- AuBiCoIn in Pmn21, +1.5% shear strain between [001] and [010]: PET-OMAD-S (machine-learned potential) strain-induced change in total energy 0.401 meV per atom, τ 0.418 GPa
- TbTe2 in P4/nmm, +2.25% biaxial strain in the (001) plane: SevenNet-0 (machine-learned potential) strain-induced change in total energy 6.346 meV per atom, average in-plane stress (tensile positive) 1.575 GPa
- Si3GeSn2 in Imm2, +2% uniaxial strain along [010], other dimensions held: PBEsol strain-induced change in total energy 3.718 meV per atom, uniaxial stress σ (positive in tension) 2.470 GPa
- WMoS4 in P-6m2, +2.4% uniaxial strain along [0001]: PBE+D3(BJ) strain-induced change in total energy 1.498 meV per atom, uniaxial stress σ (positive in tension) 1.262 GPa
- CMoNNb in P3m1, +1.2% biaxial strain in the (0001) plane: PET-MAD-S 1.6 (machine-learned potential) strain-induced change in total energy 4.869 meV per atom, average in-plane stress (tensile positive) 6.016 GPa
- Mo2ReS5Se, freestanding sheet, -0.8% biaxial strain in its plane: PBE strain-induced change in total energy 2.242 meV per atom, mean in-plane stress (σ_xx + σ_yy)/2 (negative in compression) -0.910 N/m
- SeTeZn2 in P3m1, +3% shear strain between [1-100] and [0001]: Stillinger-Weber (force field) strain-induced change in total energy 2.039 meV per atom, τ 0.843 GPa
- CuKN2V in P-4m2, -1% uniaxial strain along [110]: SevenNet-0 (machine-learned potential) strain-induced change in total energy 0.652 meV per atom, uniaxial stress σ (positive in tension) -1.384 GPa
- Al2Ga3InP6 in Pm, +1% uniaxial strain along [010]: GFN1-xTB (tight binding) strain-induced change in total energy 0.673 meV per atom, uniaxial stress σ (positive in tension) 0.953 GPa
- LiScTe4 in P21/c, +0.75% shear strain between [010] and [001]: LDA strain-induced change in total energy 0.061 meV per atom, τ 0.109 GPa
- GaP in R-3m, +1.5% biaxial strain in the (0001) plane: MACE-MPA-0 (machine-learned potential) strain-induced change in total energy 5.019 meV per atom, average in-plane stress (tensile positive) 2.455 GPa
- Ga3PSb2 in Imm2, -3.6% biaxial strain in the (010) plane: WC strain-induced change in total energy 28.47 meV per atom, average in-plane stress (tensile positive) -4.907 GPa
- O2Si in P6222, +1% uniaxial strain along [0001], other dimensions held: PBE strain-induced change in total energy 0.665 meV per atom, uniaxial stress σ (positive in tension) 1.920 GPa
- Ga4SSe3 in P3m1, +2% biaxial strain in the (0001) plane: SevenNet-0+D3(BJ) (machine-learned potential) strain-induced change in total energy 5.550 meV per atom, average in-plane stress (tensile positive) 1.830 GPa
- BaO6SrTi2 in Fm-3m, -4.5% uniaxial strain along [111]: rigid-ion Morse (force field) strain-induced change in total energy 25.39 meV per atom, uniaxial stress σ (positive in tension) -14.59 GPa
- GeN2OSi in Cm, -0.5% biaxial strain in the (001) plane: MACE-MPA-0 (machine-learned potential) strain-induced change in total energy 0.595 meV per atom, average in-plane stress (tensile positive) -1.454 GPa
- N2TiZr in R-3m, -3.6% uniaxial strain along [11-20]: PET-OMAD-S (machine-learned potential) strain-induced change in total energy 13.39 meV per atom, uniaxial stress σ (positive in tension) -11.59 GPa
- Zn5S3Se2 in R3m, +1% uniaxial strain along [1-100]: Stillinger-Weber (force field) strain-induced change in total energy 0.553 meV per atom, uniaxial stress σ (positive in tension) 0.854 GPa
- Ag2AsIPb in P3m1, +1.5% biaxial strain in the (0001) plane: MACE-MPA-0 (machine-learned potential) strain-induced change in total energy 1.920 meV per atom, average in-plane stress (tensile positive) 0.692 GPa
- HfO8Ru2Ti in P2/m, +2.4% uniaxial strain along [100]: r2SCAN strain-induced change in total energy 2.416 meV per atom, uniaxial stress σ (positive in tension) 3.146 GPa
- N7Sc4Y3 in Cm, -2% biaxial strain in the (001) plane: r2SCAN strain-induced change in total energy 14.90 meV per atom, average in-plane stress (tensile positive) -9.235 GPa
- tetragonal perovskite O3PbTi, +1.5% uniaxial strain along [100]: PET-OMAD-S (machine-learned potential) strain-induced change in total energy 1.023 meV per atom, uniaxial stress σ (positive in tension) 1.936 GPa
- InNaO2 in R-3m, +2.4% biaxial strain in the (0001) plane: revPBE+D3 strain-induced change in total energy 10.22 meV per atom, average in-plane stress (tensile positive) 5.013 GPa
- AlAs2In3Sb2 in C2, -0.8% biaxial strain in the (100) plane: r2SCAN strain-induced change in total energy 0.949 meV per atom, average in-plane stress (tensile positive) -0.630 GPa